Calculated properties

Calculations on GeHfOs (P6̄2m) with LAK (remark: not checked against measurements; the lattice has imaginary phonons at 295 K in one or more functionals) yield a ballistic conductance per area (across the (0001) plane) of 0.752 ×10¹⁵ S/m², a ballistic conductance per area (across the (10-10) plane) of 0.232 ×10¹⁵ S/m², a ballistic conductance per area (across the (11-20) plane) of 0.232 ×10¹⁵ S/m², a ballistic conductance per area (across the (10-11) plane) of 0.655 ×10¹⁵ S/m² and a ballistic conductance per area (mean over all planes) of 0.467 ×10¹⁵ S/m². Calculations on the gas-phase reaction Ru(cyclo[CHCHCHCHN])(EtCp) + SiH(OSiH3)3 → RuH(cyclo[CHCHCHCHN]) + Si(OSiH3)3(cyclo[C(CH2CH3)CHCHCHCH]) (second reactant: a molecular model of a hydride; surface modeled: silica) with PW6B95-D3(BJ)//ωB97X-D3(BJ) (remark: not checked against measurements) yield a reaction enthalpy at 298 K of 344.9 kJ/mol. With r2SCAN + T-matrix and Boltzmann transport, we obtain for a substitutional arsenic impurity at the aluminum site (AsAl) in aluminum nitride (defect charge -1, spin moment 1 μB, scattering by free carriers excluded, direction-averaged) (remark: this method missed its lab check on dopants that give free carriers; the defect's scattering is probably a little low; leaves out scattering by the defect's spin or reorientation) a threshold defect concentration (lowering the lattice thermal conductivity at 300 K by 10%) of 1.9e+18 cm⁻³ and a threshold defect concentration (lowering the lattice thermal conductivity at 300 K by 50%) of 3.1e+19 cm⁻³. With r2SCAN+rVV10 on rev-vdW-DF2 geometries, we obtain for an ordered monolayer of the alcohol C18H38O (R-OH → RO* + H*, R = octadecyl, H* on a surface anion) on clean (001) surface of monoclinic ZrO₂ (remark: not checked against measurements; the surface may rebuild to a lower form; a small difference, which magnifies errors) a reaction energy per added molecule (on going from 2.48 to 3.73 per nm², negative if favourable) of -3.6 eV. With r2SCAN+rVV10, we obtain for Mn_2 on clean C54 TiSi₂(001) (lowest total energy among the structures sampled, no cluster-surface reaction) (remark: this method missed its lab check; rests on an intact structure that is metastable against reacting with the surface; the thin slab distorts; the surface is metastable, as it has a lower form) a binding energy per atom against isolated adatoms (positive if bound) of 0.36 eV, an energy to detach one atom as an isolated adatom of 0.72 eV and a binding energy per atom against free atoms (positive if bound) of 2.85 eV. With HSE06 on r2SCAN+rVV10 geometries, we obtain for a t-Hf₀.₅Zr₀.₅O₂ (001) slab in vacuum (P42/nmc, 6 cation layers) (Miller indices referred to a 3.6 × 3.6 × 5.2 Å cell, alternating Hf and Zr planes, 2 HF adsorbed per 26 Å² cell on each surface) (remark: not checked against measurements; the bare film is only metastable; it may have no barrier to the lower form; only metastable) an energy change from the bare film (per HF taken up, negative if favorable) of -1.416 eV. With DFT (PBEsol), we obtain for the band of the bend of OH bonded to Si (mixed with the motion of the slab's own bonds; the 3rd highest in wavenumber of 3 such; one mode per cell) at the reacting site before the step O-H* + SiMe3(NMe2) → O-SiMe2(NMe2)* + CH4 on amorphous SiO₂ slab bearing 4.1 OH per square nanometer of surface (supercell cross-section 1.5 nm²) (remark: not checked against measurements; one small patch, and a learned potential made the glass; less sure, as it couples to atoms that were held; rough, from few k-points) an infrared intensity (per cell, summed over both in-plane directions) of 360 km/mol. Calculations on an In atom (bonded to 5 O; 3.93 Å from the defect) at an O vacancy holding one H (charge -1; as H on metal; the missing O was bonded to 1 In, 1 Ga and 1 Zn; nearest metals Ga at 1.5 Å, Zn at 1.9 Å, In at 2.0 Å, Zn at 3.4 Å and Zn at 3.7 Å) in amorphous In-Ga-Zn oxide (In:Ga:Zn = 2:1:2) with DFT (r2SCAN) (remark: not checked against measurements; a learned potential made the glass; it may ionize in a larger cell; metals trap two of the electrons, and in HSE06 such forms are almost never as stable as charge +1; without the cell's charged background, about 0.2 eV higher per unit of positive charge; with the core hole its sign may differ) yield an initial-state In 1s binding-energy shift (relative to its element's mean in the defect-free film) of 0.49 eV and an initial-state In 1s binding-energy shift (relative to the same atom without the defect) of -0.01 eV. Calculations on the first transition structure for hydrolytic scission of the In-Sb bond of In(OH)₂(H₂O)-SbH₂, a molecular model of InSb, in water (3 further explicit waters, in pure water, hydrolysis; at this point: 2 In-O bonds form and In-Sb breaks) with ωB97M-V/SMD//B3LYP-D4 yield a In-Sb Wiberg bond order (bond to the leaving group) of 0.21, an intrinsic atomic orbital charge on the central In of 1.50 e and an intrinsic atomic orbital charge on the leaving Sb of -0.43 e. Calculations on a substitutional tungsten impurity at the silicon site (WSi) in 3C-silicon carbide (F4̄3m) (3C polytype, charge +1, spin 1/2, about D2d symmetry, nucleus: Si with 4 C at 1.87 to 1.90 Å, 3.13 Å from the atom with the most spin, mean of 8 alike) with DD-PBE0 on HSE06 geometries (remark: the isotropic part lacks core polarization) yield an isotropic ²⁹Si hyperfine coupling a of -46.4 MHz and an axial ²⁹Si hyperfine coupling b (A∥ = a + 2b) of -2.99 MHz. With DFT (r2SCAN), we obtain for Ca on Ga's site next to Mn on Ga's site in wurtzite GaN (P63mc) (net spin 3 μB at charge 0 and 4 μB at charge -1) (remark: such values missed their lab check) a relaxation energy (charge 0, from the geometry of charge -1) of 0.56 eV, a Huang Rhys factor (charge 0, from the geometry of charge -1) of 9.4, an effective phonon energy (charge 0, along the 0/-1 configuration coordinate) of 52 meV, a relaxation energy (charge -1, from the geometry of charge 0) of 0.62 eV, a Huang Rhys factor (charge -1, from the geometry of charge 0) of 11 and an effective phonon energy (charge -1, along the 0/-1 configuration coordinate) of 52 meV. Calculations on a Pt adatom on Ir(100) with transition-state theory on PBEsol with r2SCAN+rVV10's prefactor (remark: the same calculation in r2SCAN+rVV10 missed its lab check on barriers; the prefactor is assumed, and may be tenfold off) yield a rate per path of exchange with a surface atom (25 °C) of 3.6e-08 s⁻¹, a rate per path of exchange with a surface atom (100 °C) of 0.00034 s⁻¹, a rate per path of exchange with a surface atom (250 °C) of 11 s⁻¹ and a rate per path of exchange with a surface atom (400 °C) of 3700 s⁻¹. Calculations on gaseous MoEtCl3 (name: trichloro(ethyl)molybdenum) with G0W0@ωB97X-D3(BJ)//ωB97X-D3(BJ) (remark: not checked against measurements) yield a binding energy of occupied level 1 (counted from the highest, with levels of like energy grouped) of 8.7 eV, a binding energy of occupied level 2 (counted from the highest, with levels of like energy grouped) of 10.6 eV, a binding energy of occupied level 3 (counted from the highest, with levels of like energy grouped) of 10.9 eV, a binding energy of occupied level 4 (counted from the highest, with levels of like energy grouped) of 11.7 eV, a binding energy of occupied level 5 (counted from the highest, with levels of like energy grouped) of 11.9 eV and a binding energy of occupied level 6 (counted from the highest, with levels of like energy grouped) of 12.2 eV. With DFT (r2SCAN), we obtain for an In atom (bonded to 5 O at 2.08 to 2.28 Å) in amorphous In-Zn-O with In:Zn = 2:1 (no defects, quench #3) (remark: such values missed their lab check, which had only other elements; a learned potential made the glass) a quadrupole coupling C_Q of ¹¹⁵In of 312 MHz and a field-gradient asymmetry η of 0.33. With binary-encounter-Bethe (BEB) theory on G0W0 levels//ωB97X-D3(BJ), we obtain for gaseous CH2Cl (name: chloromethyl radical) (remark: not checked against measurements) an electron energy at the peak of the ionization cross section of 70 eV. Calculations on gaseous Zn(dmae)2 (name: bis(2-dimethylaminoethoxo)zinc) with G0W0@ωB97X-D3(BJ)//ωB97X-D3(BJ) (remark: not checked against measurements) yield a binding energy of occupied level 14 (counted from the highest, with levels of like energy grouped) of 14.6 eV, a binding energy of occupied level 15 (counted from the highest, with levels of like energy grouped) of 14.6 eV, a binding energy of occupied level 16 (counted from the highest, with levels of like energy grouped) of 15.1 eV, a binding energy of occupied level 17 (counted from the highest, with levels of like energy grouped) of 15.4 eV, a binding energy of occupied level 18 (counted from the highest, with levels of like energy grouped) of 15.4 eV and a binding energy of occupied level 19 (counted from the highest, with levels of like energy grouped) of 16.0 eV. Calculations on a substitutional beryllium impurity at the gallium site (BeGa) in CuAu-I ordered In₀.₅Ga₀.₅As (P4̄m2) (In and Ga in alternate (001) planes (the real alloy is mostly random), charge -1, D2d symmetry, local vibrational mode: the 2nd highest of 2) with DFT (r2SCAN) yield a share of the mode's kinetic energy (on the defect's Be) of 0.93 and an angle of the motion from the c axis (for the defect's Be) of 1 degrees. Calculations on Re on Nb's site in Nb (Im-3m) with RPBE (remark: the same calculation in PBEsol missed its lab check) yield a relaxation volume of -4.5 Å³, a slope of the formation energy with tensile biaxial strain in the (110) plane of 24 meV/% and a slope of the formation energy with tensile strain under uniaxial stress along [100] of 14 meV/%. Calculations on a surface O atom (bonded to 2 Hf; level with the adsorbate-free surface's top heavy atom) beside intact adsorbed SiMe3Cl on bare m-HfO₂(001) surface (adsorbed at an areal density of 0.95/nm²) with r2SCAN+rVV10 (remark: the surface is metastable, as it has a lower form; at best metastable, as a reacted form is lower; a bond of the surface opens) yield a shortest bond length O-Hf of 1.95 Å and a longest bond length O-Hf of 2.02 Å. Calculations on the abstraction reaction RhH(CO)₄ + Br → Rh(CO)₄ + HBr in the gas phase with ωB97X-D3(BJ) yield a Rh-H distance (reacting bond in the first reactant) of 1.58 Å, a Rh-H Mayer bond order (reacting bond in the first reactant) of 0.78 and a Hirshfeld charge on the Rh in the first reactant of 0.16 e. Calculations on the band of the O-H stretch of hydrogen-bonded OH bonded to three Al (one mode per cell) at the reacting site after the step O-SiMe3* + AlMe3 → O-AlMe2* + SiMe4 (earlier: SiMe3(NMe2) binds at O-H and loses NMe2 as HNMe2) on hydroxylated α-Al₂O₃(0001) (15.3 bridging OH/nm²) (supercell cross-section 1.4 nm²) with DFT (PBEsol) (remark: not checked against measurements; the product may have lower forms; rough, from few k-points) yield an infrared intensity (per cell, summed over both in-plane directions) of 1400 km/mol. With ωB97M-V/C-PCM//B3LYP-D4, we obtain for the oxidation by the HO₂⁻ anion in water of the Ge-Si bond in a Ge(OSiH₃)₃-SiH₃ cluster representing SiGe with a native oxide layer (extra explicit H2O: 3, etchant: 1 mol/L, reaction type: multistep oxidation) (remark: this method missed its lab check; the change with temperature is unreliable; another path, with a much lower barrier, may be taken instead; ωB97M-V's barriers for Ge and SiGe are far above those from measured etch rates) a log10 of the Eyring rate per bond in s⁻¹ (80 °C, 1 mol/L of etchant) of 3.6. With LAK on r2SCAN geometries, we obtain for an In atom (bonded to 5 O; to 6 O without the defect; 2.57 Å from the defect) at an O vacancy (charge +2; the missing O was bonded to 4 In; nearest metals In at 2.1 Å, In at 2.1 Å, In at 2.6 Å, In at 3.0 Å and In at 3.5 Å) in In₂O₃ in the amorphous state (remark: such values missed their lab check, which had only other elements; a learned potential made the glass) a quadrupole coupling C_Q of ¹¹⁵In of 141 MHz. Calculations on the etch step (*Ge)2GeH2 → the surface without it + GeH2(g) (GeH2 leaving; once the site has reacted with 1 H2) on H/Ge(100)-(2×1) with H-Ge-Ge-H dimers (supercell cross-section 1.28 nm²) with rev-vdW-DF2//r2SCAN+rVV10 (remark: r2SCAN+rVV10 missed its lab check on barriers; a lower path may exist; no saddle was found) yield an activation barrier of 3.32 eV. Calculations on N at a vacancy of Os near Os on Al's site in Os2Al3 (I4/mmm) (replacing one 2a Al atom) with RPBE (remark: not checked against measurements; it's magnetic in only some functionals) yield a formation energy relative to that of interstitial N next to a vacancy of Al, vacancy on the 2a Al site of -0.99 eV. With PBEsol on r2SCAN geometries, we obtain for vacancy-mediated platinum diffusion in tantalum nitride (P6̄m2) (at a N lattice site with a paired N vacancy, rich limits bounded by the pure elements or by spontaneously forming vacancies, no competing compounds included) (remark: the same calculation in r2SCAN missed its lab check; an upper bound; diffusion in real samples may be far faster) an activation energy of diffusion with equilibrium vacancies (Ta-rich) of 5.41 eV and an activation energy of diffusion with equilibrium vacancies (N-rich) of 8.08 eV. With r2SCAN with HSE06 band edges, we obtain for a substitutional strontium impurity at the boron site (SrB) in Al₇BN₈ (Cm) (chemically ordered alloy) (remark: a further charge may be stable; this method missed its lab check) a highest stable charge of 0.00 e and a lowest stable charge of -1 e. Calculations on adsorbed Ru(CO)₅ on Al/Ru-terminated RuAl(110) with detailed balance with unit sticking on optB88-vdW//rev-vdW-DF2 (remark: the same calculation in rev-vdW-DF2 missed its lab check on binding energies; a pose with a barely broken bond is lower; some starts fell apart, so it may be short-lived) yield a log10 of the desorption rate constant in s⁻¹ (200 °C) of -23.4, a log10 of the desorption rate constant in s⁻¹ (300 °C) of -16.0 and a log10 of the desorption rate constant in s⁻¹ (400 °C) of -10.8. With optB88-vdW//rev-vdW-DF2, we obtain for the reaction CHCHCHCHC* → CHCHC* + C2H2* on Si-terminated ZrSi2(021) (axes c < a < b) (remark: the same calculation in rev-vdW-DF2 missed its lab check) an activation barrier from the adsorbed reactant of 0.76 eV. Calculations on a Ga atom (neighbours O at 1.78, 1.85 and 1.95 Å; H at 1.53 Å; nearest metal Ga at 3.17 Å; 1.53 Å from the defect) at an O vacancy holding two H (charge 0; as two H on metals; the missing O was bonded to 1 In and 2 Ga; nearest metals Ga at 1.6 Å, Ga at 2.1 Å, In at 2.4 Å, Ga at 3.2 Å and Ga at 3.6 Å) in amorphous In-Ga oxide (In:Ga = 1:5) with LAK ΔSCF on r2SCAN geometries (remark: not checked against measurements; a learned potential made the glass) yield a core-level Ga 2p binding-energy shift (relative to its element's mean in the defect-free film) of -0.85 eV. Calculations on SiH₃(NiPr₂) on the clean wurtzite ZnO(101̄0) surface (associative (non-dissociative) adsorption at 0.75 nm⁻²) with rev-vdW-DF2//r2SCAN+rVV10 (remark: not checked against measurements; at best metastable, as a reacted form is lower in r2SCAN+rVV10) yield an adsorption energy (negative if bound) of -1.18 eV. With DFT (r2SCAN), we obtain for an O atom (bonded to 1 Ga and 3 Zn; 2.86 Å from the defect) at interstitial H (charge -1; as H on metal; nearest metals Zn at 1.6 Å, Zn at 1.8 Å, Zn at 3.1 Å, Zn at 3.2 Å and Ga at 3.3 Å) in amorphous Ga-Zn-O with Ga:Zn = 1:5 (remark: such values missed their lab check; a learned potential made the glass; usually not the lowest form at this charge) a quadrupole coupling C_Q of ¹⁷O of 2.44 MHz and a field-gradient asymmetry η of 0.71.